[DFT (r2SCAN)] Mo in the symmetric tilt Σ3(111)/[1-10] GB of fcc Cu, substituting for Cu 2.1 Å from the boundary plane, one solute atom per 0.66 nm² (remark: this method missed its lab check): E_seg relative to a substitutional site in bulk Cu (negative if bound) = -0.02 eV